With r²SCAN, we obtain for Sc₂RbCsS₄ (space group Pm) an alloy formation enthalpy from the R3m parent compounds CsScS₂ and RbScS₂ of 5.310 meV/atom.

With PET-OMat-S (machine-learned potential), we obtain for a Ni₂YB₂C(100) slab (space group I4/mmm) (slab thickness = 3.5 Å) a surface energy of 1.99 J/m².

With GGA-PBEsol, we obtain for Mg₁₀La₃BaSi₆ (space group I4mm) a N(E) within ~0.4 eV of EF of 0.437 states/eV per atom and an alloy formation enthalpy from the P4mm parent compounds La₂Mg₅Si₃ and Ba₂Mg₅Si₃ of 22.63 meV/atom.

With vdW-DF-cx, we obtain for TiZr₂S₆ (space group C2/m) a cell volume per atom of 21.1 Å^3/atom.

With HSE, we obtain for Au on the Al site in beta1-AlCu₃ (substituted fraction x = 1/8) a N(E) within ~0.4 eV of EF of 0.220 states/eV per atom.

Calculations on Ag₃Cu₃Sc₄ (space group Amm2) with r²SCAN+SOC (remark: doubtful: it includes the strain energy of another functional's geometry) yield an alloy formation enthalpy from the I4/mmm parent compounds Sc₂Ag₃ and Sc₂Cu₃ of 29.07 meV/atom.

Calculations on Sb on the Se site (site 5 of 6) in ZnHg₂Cd₃Se₆ (space group Pm) (substituted fraction x = 1/12) with GGA-PBEsol (remark: doubtful: the moment doesn't fit the electron count, so bands are partly filled on this k-mesh) yield a total magnetization of the cell of 0.627 Bohr magnetons and a largest atomic spin magnetic moment of 0.146 Bohr magnetons.

With r²SCAN, we obtain for SnZrCa₂S₆ (space group P2₁/c) a calculated minimum direct energy gap of 1.024 eV.

With rVV10, we obtain for a sheet of NbFeSe2 (space group P21/c) (1 layer) a N(E) within ~0.2 eV of EF of 0.505 states/eV per atom, a spin polarisation near the Fermi level of -3.47 % and a largest atomic spin magnetic moment of 2.039 Bohr magnetons.

With r²SCAN, we obtain for neutral Fe on the S site in FeRbS₂O₈ (space group P3̄) (supercell of 36 atoms) (remark: not the ground state) a calculated largest spacing between adjacent energy levels near the Fermi level of 1.219 eV and a calculated highest occupied to lowest unoccupied eigenvalue gap of 1.219 eV.

With DFT-LDA, we obtain for Cr on the Rh site in CsCl-type InRh (space group Pm3̄m) (substituted fraction x = 1/16) a N(E) within ~0.4 eV of EF of 0.534 states/eV per atom, a spin polarisation near the Fermi level of -1.36 %, a total magnetization of the cell of 2.467 Bohr magnetons and a largest atomic spin magnetic moment of 3.004 Bohr magnetons.

With GGA-PBEsol, we obtain for AuCsTeSe₂ (space group C2/c) a bulk modulus of 17 GPa.

Calculations on Sn₃AlZn₄Ca₂ (space group C222) with MACE-MPA-0 (machine-learned potential) yield a formation energy per atom of -0.28 eV per atom.

Calculations on the (010) surface of SrSb2 (space group P21/m) (10.8 Å film) with GGA-PBEsol yield a N(E) within ~0.2 eV of EF of 0.680 states/eV per atom.

Calculations on the (101) surface of Hf3RhCu2 (space group P4/mmm) (9.2 Å film) with HSE yield a N(E) within ~0.2 eV of EF of 0.604 states/eV per atom.

With SCAN+rVV10, we obtain for a GaTi(001) slab (space group I4₁/amd) (slab thickness = 4.8 Å) a workfunction of 4.10 eV.